DFT results

| Compound | Space group | System | Theory | Remark | ¹⁰⁵Pd isotropic hyperfine coupling constant A<sub>iso</sub> [MHz] | b(¹⁰⁵Pd) [A∥ = a + 2b] [MHz] |
|---|---|---|---|---|---|---|
| wurtzite gallium mononitride | P6<sub>3</sub>mc | Pd<sub>Ga</sub>, charge -1, spin 1, about Cs symmetry, nucleus: Pd with 4 N at 2.14 to 2.16 Å, part of the defect and with the most spin | DD-PBE0 on HSE06 geometries | transition-metal guests' couplings missed their lab check; the orbital term is left out, and may be large | 66.2 | -11.6 |